compound & symmetry & case & experimental value & functional & resistivity ρ at 300 K [μΩ·cm] \\
\hline
Co$_2$AlSi$_2$ & P$\bar{3}$m1, #164 & - & - & r²SCAN & 8 \\
Ti$_3$Ru & Cmcm, #63 & - & - & r²SCAN & 36 \\
ZrPtIn5 & P4/mmm & - & - & GGA-PBEsol & 51 \\
Y2PtCuAl4 & Amm2 & on the lattice of Sc2PtCuAl4 & - & r²SCAN & 20 \\
copper dialuminide (CuAl$_2$) & P2$_1$/m, #11 & - & CuAl2 (body-centered tetragonal, I4/mcm): resistivity 8 μΩ cm & GGA-PBEsol & 6 \\
Mo$_2$Ru$_3$Al$_2$Rh & Amm2, #38 & - & - & r²SCAN & 44 \\
Ta$_6$CN$_5$ & R32, #155 & - & - & r²SCAN & 28 \\
Ti$_2$Pt & I4/mmm, #139 & - & - & GGA-PBEsol & 20 \\
IrPtCu$_2$ & P4mm, #99 & - & - & GGA-PBEsol & 15 \\
Ag$_2$IrNiCu$_2$Al$_2$ & P$\bar{4}$m2, #115 & - & - & r²SCAN & 9 \\
HfNb$_3$C$_2$N$_2$ & P3m1, #156 & - & - & GGA-PBEsol & 44 \\
Cu2NiAl3 & P4/mmm & - & - & GGA-PBEsol & 8 \\
Sr$_2$CuZn & R3m, #160 & - & - & r²SCAN & 16 \\
WMoRh$_2$ & Pmm2, #25 & - & - & GGA-PBEsol & 11 \\
TaCo$_2$P$_2$ & P$\bar{3}$m1, #164 & on the lattice of ZrCo2P2 & - & r²SCAN & 30 \\
HfZr5C3N3 & P3m1 & on the lattice of HfNb5C3N3 & - & GGA-PBEsol & 19 \\
MgHfZrZn & P4mm, #99 & - & - & GGA-PBEsol & 51 \\
SrZrAg$_2$Zn$_2$ & P$\bar{3}$m1, #164 & - & - & GGA-PBEsol & 32 \\
Zr$_3$N & P6$_3$22, #182 & - & - & r²SCAN & 56 \\
ScCu$_4$Ga & Cmmm, #65 & - & - & GGA-PBEsol & 14 \\
Sr$_2$Ag$_3$ & Immm, #71 & on the lattice of Sr2Pd3 & - & GGA-PBEsol & 20 \\
Ti4GaSnN2 & P-6m2 & - & - & r²SCAN & 27 \\
ZrRuCu$_2$ & P4/mmm, #123 & - & - & GGA-PBEsol & 13 \\
AlHfZn & I4mm, #107 & on the lattice of MgHfZn & - & GGA-PBEsol & 32 \\